Computed values

P-4m2 Si3Ge with 2.08% of the Si atoms replaced by P (7.5×10²⁰ cm⁻³), ordered alloy, periodic array of neutral dopants, site beside 4 Si, at the undoped r2SCAN lattice, site symmetry -42m / DFT (r2SCAN) (remark: not checked against measurements; another form is close in energy, and other methods may prefer it) / SOC-induced change in EF − E_CBM (undoped host, rigid-band approximation, same electron concentration) 0.000 eV
rock-salt MgO with 2 Be for Mg in 16 formula units, one quasi-random cell, (111) film at -1% biaxial strain, space group P1, pseudocubic axes a ≤ b ≤ c / r2SCAN+rVV10 (remark: this method missed its lab check; r2SCAN+rVV10 missed a lab check of how strain shifts anatase's soft mode) / soft phonon frequency for polarization along a 475 1/cm / b-axis soft-mode frequency 406 1/cm / soft-mode frequency (E ∥ c) 398 1/cm / Δε_soft/ε_ion along a 0.19 / proportion of the ionic dielectric response along b arising from the soft phonon 0.11 / ratio of the soft-mode dielectric strength to the ionic permittivity along c 0.12
m-HfO2, pair made of a carbon-for-oxygen substitution and a sulfur-for-oxygen substitution, charge -2, on the O site with 4 Hf at 2.14 to 2.25 Å and the O site with 3 Hf at 2.04 to 2.14 Å, atom: Hf with 1 C at 2.09 Å, 5 O at 2.12 to 2.27 Å and 1 S at 2.39 Å, 2.1 Å from the defect / r2SCAN ΔSCF (remark: such values missed their lab check, which had only other elements; the frozen core may make Hf's shifts 10 to 20% too large) / change in hafnium 4f binding energy from its perfect-crystal value -1.67 eV / initial-state Hf 4f binding-energy shift with respect to the pristine crystal -1.23 eV / final-state relaxation contribution to the Hf 4f BE shift from the perfect-lattice value -0.44 eV
P21/c Hf0.5Zr0.5O2, polar-phase (111) in-plane lattice, ε∥ = 0%, this phase in its lowest-energy epitaxial orientation, single quasirandom Hf16Zr16O64 supercell / r2SCAN+rVV10 (remark: not checked against measurements; the monoclinic phase is strongly distorted) / calculated band gap 4.8 eV
aqueous [Cu(C5H7NO4)(H2O)]⁻, T-shaped, singlet, ligand bound by 1 amine N and 1 carboxyl O; ligand, in any protonation state: L-glutamate / B3LYP-D4/C-PCM with 12 explicit outer waters / avg. d(Cu–N_amine) 1.948 Å / average Cu–O(carboxyl) bond length 2.497 Å / ⟨r(Cu–OH2)⟩ 1.938 Å / H-bond count with outer waters (solute as donor) 3 / number of hydrogen bonds donated to the solute by outer-shell water molecules 9
near-interfacial V_O defect containing 2 added F atoms, a-HfO2 on a-InGa3Zn2O8, in the amorphous HfO2, 2.0 Å away from interface 1 / hybrid DFT (HSE06) (remark: one site in one model; a metastable level; the glass itself may hold the carrier; includes a wider rearrangement of the stack; this method missed its lab check) / (+2/+1) charge transition level above the a-InGa3Zn2O8 VBM 2.05 eV
clean Ru(0001), tetrakis(ethylmethylamido)hafnium adsorbed on a full inhibitor layer of butylphosphonic acid (bound by BuPO3H2 → PC4H10O3* + ½ H2; 5.7 per nm²), less one molecule per cell,, 1.57 nm² supercell, gas pressure 10 Pa / transition-state theory on optB88-vdW//r2SCAN+rVV10 (remark: not checked against measurements; the reference layer relaxed to a lower form; with estimated vibrations) / log10 of the equilibrium site occupancy (fraction of sites) by the intact molecule at 250 °C, neglecting reactions -8.4
CHCHCCO* on Ir(111) / rev-vdW-DF2 / Bader charge on the adsorbate (net) -0.49 e / ΔΦ upon adsorption (1 adsorbate per 1.03 nm²) -0.09 eV / highest harmonic vibrational frequency of the adsorbate 3006 1/cm
adsorbed SiHN(CH3)2 on Sc–Si-terminated ScSi(010) (lattice constants ordered c < a < b) / optB88-vdW//rev-vdW-DF2 (remark: the same calculation in rev-vdW-DF2 missed its lab check; the program warned about an electronic state) / formation energy w.r.t. CH4(g) + NH3(g) + SiH4(g) + H2(g) 0.25 eV
a free-standing (010) film of 6 cation layers cut from antipolar orthorhombic (Pbca) ZrO2, indexed on a 10.1 × 5.3 × 5.1 Å cell, with 5 H2O taken up on each face per 51 Å² cell / one-shot HSE06 on r2SCAN+rVV10 orbitals and geometries (remark: this method missed its lab check; some molecules are loosely bound and turn easily; sensitive to the arrangement of H; the k-mesh can miss a band edge) / ionization energy (IE) from the bulk VBM to the mean vacuum level of the two faces 7.38 eV
single gas-phase pair of neutral Li and Cu atoms, lowest state found, E(AB) − E(A) − E(B) / scalar-relativistic CCSD(T) (remark: not checked against measurements) / interatomic potential at 1.3 Å 2.994 eV / interatomic potential at 1.4 Å 1.488 eV / interatomic potential at 1.5 Å 0.408 eV / interatomic potential at 1.6 Å -0.377 eV / interatomic potential at 1.8 Å -1.347 eV
amorphous SiO2 surface with an OH density of 4.1 nm⁻², reaction [C4H9O3P]H* + MoOCl4 → [C4H9O3P]MoOCl3* + HCl at a full inhibitor layer of butylphosphonic acid (bound by BuPO3H2 + OH* → PC4H10O3* + H2O; 3.4 per nm²), less one molecule per cell,, 1.45 nm² supercell, gas pressure 10 Pa / transition-state theory on HSE06-D3(BJ)//r2SCAN+rVV10 (remark: not checked against measurements; a chelated product may be lower; from a constrained structure, not a true saddle; one patch of a glass that a learned potential made; the products lie above the transition state; the slab has a lower form; with estimated vibrations) / log10 of net reaction events per site per second at 250 °C, disregarding competing reactions -4.4 / log10 of net reaction events per site per second at 400 °C, disregarding competing reactions -2.1 / log10 of net reaction events per site per second at 550 °C, disregarding competing reactions -1.3